Calculated properties

With PET-OMAD-S (machine-learned potential), we obtain for Ge2SSe (space group P4/mmm, tetragonal) a shear modulus (Hill average) of 34.75 GPa, a Young's modulus (Hill average) of 88.51 GPa, an elastic constant C11 of 110.0 GPa, an elastic constant C12 of 72.13 GPa, an elastic constant C13 of 12.85 GPa and an elastic constant C33 of 169.9 GPa.

With DFT (PBEsol), we obtain for O3PSr (space group I4/mmm, tetragonal) a shear modulus (Hill average) of 57.00 GPa, a Young's modulus (Hill average) of 154.3 GPa, a median energy of the optical transitions of 6.908 eV and a Poisson's ratio (Hill average) of 0.354.

With SevenNet-0 (machine-learned potential), we obtain for Ge2La2Lu2O (space group I4/mmm, tetragonal) a shear modulus (Hill average) of 22.86 GPa, a Young's modulus (Hill average) of 62.24 GPa, an elastic constant C11 of 151.3 GPa, an elastic constant C12 of 77.36 GPa, an elastic constant C13 of 49.58 GPa and an elastic constant C33 of 75.94 GPa.

With r2SCAN meta-GGA, we obtain for AgGaSe4Sn (space group Imma, orthorhombic) a shear modulus (Hill average) of 18.66 GPa, a Young's modulus (Hill average) of 50.93 GPa, a Poisson's ratio (Hill average) of 0.364, a longitudinal speed of sound in a polycrystal of 3.841 km/s and a transverse speed of sound in a polycrystal of 1.774 km/s.

Calculations on Co3Fe3Mn (space group Fmm2, orthorhombic) with MACE-MPA-0 (machine-learned potential) yield a shear modulus (Hill average) of 71.51 GPa, a Young's modulus (Hill average) of 187.4 GPa, a Poisson's ratio (Hill average) of 0.310, a longitudinal speed of sound in a polycrystal of 5.622 km/s, a transverse speed of sound in a polycrystal of 2.950 km/s and an elastic Debye temperature of 434.8 K.

Calculations on MnZn3Te2Se2 (space group Cmm2) with SevenNet-l3i5 (machine-learned potential) (remark: not the ground state) yield a shear modulus (Hill average) of 13.79 GPa, a Young's modulus (Hill average) of 34.82 GPa, a Poisson's ratio (Hill average) of 0.263, a longitudinal speed of sound in a polycrystal of 2.885 km/s, a transverse speed of sound in a polycrystal of 1.637 km/s and an elastic Debye temperature of 181.1 K.

Calculations on In8P7As (space group Fmm2) with MACE-MPA-0+D3(BJ) (machine-learned potential) yield a shear modulus (Hill average) of 27.30 GPa, a Young's modulus (Hill average) of 72.53 GPa, a Poisson's ratio (Hill average) of 0.329, a Vickers hardness (empirical estimate) of 4.122 GPa, a longitudinal speed of sound in a polycrystal of 4.726 km/s and a transverse speed of sound in a polycrystal of 2.388 km/s.

With PET-OMat-S (machine-learned potential), we obtain for Pt3Pd2Cu (space group P-3m1) a shear modulus (Hill average) of 57.12 GPa, a Young's modulus (Hill average) of 156.7 GPa, an elastic constant C11 of 324.6 GPa, an elastic constant C12 of 157.9 GPa, an elastic constant C13 of 144.3 GPa and an elastic constant C33 of 292.4 GPa.

Calculations on CuPtAl12 (space group R-3) with MACE-MPA-0 (machine-learned potential) yield a shear modulus (Hill average) of 20.14 GPa, a Young's modulus (Hill average) of 56.43 GPa, an elastic constant C11 of 119.1 GPa, an elastic constant C12 of 81.46 GPa, an elastic constant C13 of 84.35 GPa and an elastic constant C33 of 114.8 GPa.

Calculations on zirconium germanate (space group Cmmm, orthorhombic) with SevenNet-0+D3(BJ) (machine-learned potential) yield a shear modulus (Hill average) of 98.04 GPa, a Young's modulus (Hill average) of 253.6 GPa, a Poisson's ratio (Hill average) of 0.294, a longitudinal speed of sound in a polycrystal of 7.761 km/s, a transverse speed of sound in a polycrystal of 4.196 km/s and an elastic Debye temperature of 620.8 K.

With r2SCAN+rVV10, we obtain for Hg8Se5Te3 (space group Cm, monoclinic) a shear modulus (Hill average) of 8.17 GPa, a Young's modulus (Hill average) of 21.65 GPa and a Poisson's ratio (Hill average) of 0.325.

Calculations on As4CdMgSi2 (space group I-4, tetragonal) with MACE-MPA-0 (machine-learned potential) yield a shear modulus (Hill average) of 24.42 GPa, a Young's modulus (Hill average) of 65.35 GPa, an elastic constant C11 of 101.3 GPa, an elastic constant C12 of 62.36 GPa, an elastic constant C13 of 56.66 GPa and an elastic constant C33 of 70.07 GPa.

Calculations on BaCdCu4O6 (space group Pmm2, orthorhombic) with SevenNet-0 (machine-learned potential) yield a shear modulus (Hill average) of 29.14 GPa, a Young's modulus (Hill average) of 76.72 GPa, a Poisson's ratio (Hill average) of 0.316, a longitudinal speed of sound in a polycrystal of 4.276 km/s, a transverse speed of sound in a polycrystal of 2.216 km/s and an elastic Debye temperature of 306.5 K.

Calculations on NiRh4Zr3 (space group P4/mmm, tetragonal) with PET-OMat-S (machine-learned potential) yield a shear modulus (Hill average) of 32.03 GPa, a Young's modulus (Hill average) of 90.11 GPa, an elastic constant C11 of 211.9 GPa, an elastic constant C12 of 104.1 GPa, an elastic constant C13 of 164.2 GPa and an elastic constant C33 of 192.2 GPa.

Calculations on TaTiNbMo5 (space group I4mm) with PET-OMat-S (machine-learned potential) yield a shear modulus (Hill average) of 58.18 GPa, a Young's modulus (Hill average) of 159.9 GPa, an elastic constant C11 of 286.6 GPa, an elastic constant C12 of 197.0 GPa, an elastic constant C13 of 152.4 GPa and an elastic constant C33 of 324.7 GPa.

With SevenNet-0 (machine-learned potential), we obtain for La2AgP2O (space group C2/m) a shear modulus (Hill average) of 27.67 GPa, a Young's modulus (Hill average) of 74.34 GPa, a Poisson's ratio (Hill average) of 0.344, a longitudinal speed of sound in a polycrystal of 4.401 km/s, a transverse speed of sound in a polycrystal of 2.149 km/s and an elastic Debye temperature of 258.8 K.

With SevenNet-l3i5 (machine-learned potential), we obtain for HfTi2Se6 (space group C2/m) a shear modulus (Hill average) of 14.86 GPa, a Young's modulus (Hill average) of 40.73 GPa, a Poisson's ratio (Hill average) of 0.370, a longitudinal speed of sound in a polycrystal of 3.575 km/s, a transverse speed of sound in a polycrystal of 1.621 km/s and an elastic Debye temperature of 187.6 K.

With SevenNet-0 (machine-learned potential), we obtain for Ag2BaPSbSr (space group Imm2, orthorhombic) a shear modulus (Hill average) of 17.20 GPa, a Young's modulus (Hill average) of 45.98 GPa, a Poisson's ratio (Hill average) of 0.337, a longitudinal speed of sound in a polycrystal of 3.473 km/s, a transverse speed of sound in a polycrystal of 1.724 km/s and an elastic Debye temperature of 188.8 K.

With MACE-MPA-0 (machine-learned potential), we obtain for strontium metatantalate (space group P4/mmm, tetragonal) a shear modulus (Hill average) of 87.58 GPa, a Young's modulus (Hill average) of 228.1 GPa, an elastic constant C11 of 387.0 GPa, an elastic constant C12 of 70.34 GPa, an elastic constant C13 of 110.0 GPa and an elastic constant C33 of 378.9 GPa.

With DFT (PBEsol), we obtain for AlCdLiTe3 (space group Cm, monoclinic) a shear modulus (Hill average) of 12.43 GPa, a Young's modulus (Hill average) of 33.02 GPa, a Poisson's ratio (Hill average) of 0.328, a longitudinal speed of sound in a polycrystal of 3.203 km/s and a transverse speed of sound in a polycrystal of 1.620 km/s.

Calculations on Au6Pd2Ru (space group Immm, orthorhombic) with PET-OMat-S (machine-learned potential) yield a shear modulus (Hill average) of 32.53 GPa, a Young's modulus (Hill average) of 90.88 GPa, a Poisson's ratio (Hill average) of 0.397, a longitudinal speed of sound in a polycrystal of 3.412 km/s, a transverse speed of sound in a polycrystal of 1.412 km/s and an elastic Debye temperature of 185.3 K.

With DFT (PBEsol), we obtain for Ca10N4S3Se (space group P1, triclinic) a shear modulus (Hill average) of 32.91 GPa, a Young's modulus (Hill average) of 84.16 GPa, a Poisson's ratio (Hill average) of 0.278, a longitudinal speed of sound in a polycrystal of 6.120 km/s and a transverse speed of sound in a polycrystal of 3.392 km/s.

With SevenNet-0 (machine-learned potential), we obtain for Be3HgSe4 (space group P-43m, cubic) a shear modulus (Hill average) of 24.82 GPa, a Young's modulus (Hill average) of 66.32 GPa, an elastic constant C11 of 95.56 GPa, an elastic constant C12 of 53.27 GPa, an elastic constant C44 of 27.63 GPa and a Poisson's ratio (Hill average) of 0.336.

With PET-MAD-S 1.6 (machine-learned potential), we obtain for CdMg4Pd3 (space group R-3m, rhombohedral) a shear modulus (Hill average) of 28.06 GPa, a Young's modulus (Hill average) of 75.62 GPa, an elastic constant C11 of 140.4 GPa, an elastic constant C12 of 63.00 GPa, an elastic constant C13 of 45.28 GPa and an elastic constant C33 of 155.5 GPa.

Calculations on sodium hydrogen selenide (space group Ama2, orthorhombic) with rev-vdW-DF2 yield a shear modulus (Hill average) of 4.12 GPa, a Young's modulus (Hill average) of 10.85 GPa, a highest zone-centre vibration of the computed cell of 2238 cm⁻¹, a median energy of the optical transitions of 6.371 eV, an energy relative to the P4/nmm structure of -19.18 meV/atom and a Poisson's ratio (Hill average) of 0.317.

Calculations on Au7Cu (space group I4/mmm, tetragonal) with r2SCAN meta-GGA yield a shear modulus (Hill average) of 20.95 GPa, a Young's modulus (Hill average) of 60.12 GPa, an elastic constant C11 of 169.7 GPa, an elastic constant C12 of 148.1 GPa, an elastic constant C13 of 143.3 GPa and an elastic constant C33 of 170.0 GPa.

Calculations on B2Ru3Si2 (space group Cmmm, orthorhombic) with PET-MAD-S 1.6 (machine-learned potential) yield a shear modulus (Hill average) of 109.4 GPa, a Young's modulus (Hill average) of 286.4 GPa, a Poisson's ratio (Hill average) of 0.308, a longitudinal speed of sound in a polycrystal of 6.877 km/s, a transverse speed of sound in a polycrystal of 3.621 km/s and an elastic Debye temperature of 544.9 K.

Calculations on Ga2In2S3Te (space group Pm, monoclinic) with PET-OMat-S (machine-learned potential) (remark: doubtful: it relaxed to a cell whose proportions differ from the given one's by over 8%) yield a shear modulus (Hill average) of 11.32 GPa, a Young's modulus (Hill average) of 27.59 GPa, a Poisson's ratio (Hill average) of 0.219, a longitudinal speed of sound in a polycrystal of 2.652 km/s, a transverse speed of sound in a polycrystal of 1.591 km/s and an elastic Debye temperature of 173.6 K.

With PET-OMat-S (machine-learned potential), we obtain for IrNiRu4 (space group P3m1, trigonal) a shear modulus (Hill average) of 143.5 GPa, a Young's modulus (Hill average) of 368.0 GPa, an elastic constant C11 of 499.3 GPa, an elastic constant C12 of 177.8 GPa, an elastic constant C13 of 166.6 GPa and an elastic constant C33 of 512.0 GPa.

Calculations on Si3Y (space group I4/mmm, tetragonal) with MACE-MPA-0 (machine-learned potential) yield a shear modulus (Hill average) of 48.47 GPa, a Young's modulus (Hill average) of 124.3 GPa, an elastic constant C11 of 152.3 GPa, an elastic constant C12 of 60.64 GPa, an elastic constant C13 of 63.83 GPa and an elastic constant C33 of 176.4 GPa.

With SevenNet-l3i5 (machine-learned potential), we obtain for CIn2S (space group I-42d, tetragonal) a shear modulus (Hill average) of 34.41 GPa, a Young's modulus (Hill average) of 90.64 GPa, an elastic constant C11 of 116.7 GPa, an elastic constant C12 of 66.34 GPa, an elastic constant C13 of 67.80 GPa and an elastic constant C33 of 106.6 GPa.

Calculations on NbW2 (space group Fd-3m, cubic) with PET-OMAD-S (machine-learned potential) yield a shear modulus (Hill average) of 87.91 GPa, a Young's modulus (Hill average) of 235.7 GPa, an elastic constant C11 of 345.2 GPa, an elastic constant C12 of 197.2 GPa, an elastic constant C44 of 98.60 GPa and a Poisson's ratio (Hill average) of 0.341.